Simulation summary

1. Sc2TiN3 (I4/mmm): r2SCAN meta-GGA closest Ti–N contact distance 2.12 Å, closest Sc–N contact distance 2.17 Å
2. ErAgTe2 (P-421m): r²SCAN+rVV10 root-mean-square displacement of silver along the c axis at 298 K 0.158 Å, r.m.s. amplitude of thermal vibration of Ag transverse to the c-axis at T = 298 K 0.156 Å, root-mean-square displacement of erbium along the c axis at 298 K 0.104 Å, r.m.s. amplitude of thermal vibration of Er transverse to the c-axis at T = 298 K 0.106 Å, root-mean-square displacement of tellurium along the c axis at 298 K 0.106 Å, r.m.s. amplitude of thermal vibration of Te transverse to the c-axis at T = 298 K 0.108 Å
3. Sn2Se3S (P-1), p-type carriers: r²SCAN with spin–orbit coupling (remark: The undoped crystal's own electrons and holes change the coefficient by 10 μV/K or more up to 10¹⁸ per cm³ at 600 K and up to 10¹⁹ at 900 K, and the second set's often at heavier doping and lower temperature too. Those values, of which some even have their sign reversed, hang on the gap, and on giving electrons and holes the same relaxation time. r2SCAN usually makes a gap too narrow. HSE06 gives these bands a gap of 1.06 eV) Seebeck coefficient α for a doping density of 1e+18/cm³ at 900 K -253 uV/K, Seebeck coefficient α for a doping density of 1e+19/cm³ at 900 K 191 uV/K, Seebeck coefficient α for a doping density of 1e+20/cm³ at 900 K 396 uV/K, Seebeck coefficient α for a doping density of 1e+21/cm³ at 900 K 206 uV/K
4. Y6MnSi2S14 (P3), absolute temperature 300 K: r2SCAN meta-GGA intragrain lattice thermal conductivity along a for a grain size of 100 nm 1.3 W/m-K, intragranular κ_lat along the b axis (grain size 100 nm) 1.3 W/m-K, intragrain lattice thermal conductivity along c for a grain size of 100 nm 1.5 W/m-K
5. NaBa4CuO4(CO3)2 (I-42m): r2SCAN meta-GGA mean on-site force constant Φii of Na 88 N/m, mean on-site force constant Φii of Ba 101 N/m, mean on-site force constant Φii of Cu 420 N/m, mean on-site force constant Φii of C 870 N/m, mean on-site force constant Φii of O 281 N/m
6. GaOF (P41212), absolute temperature 300 K: r2SCAN meta-GGA median speed of the phonons responsible for heat conduction along the hardest heat-flow direction 1.9 km s⁻¹, median lifetime of heat-carrying phonons along the direction of lowest thermal conductivity 11 ps
7. LiNbO3-type ZnGeO3 (R3c): r2SCAN meta-GGA mean on-site force constant Φii of Zn 175 N/m, mean on-site force constant Φii of Ge 381 N/m, mean on-site force constant Φii of O 243 N/m
8. Tb3InN (Pm-3m): r2SCAN meta-GGA E_f -1.18 eV per atom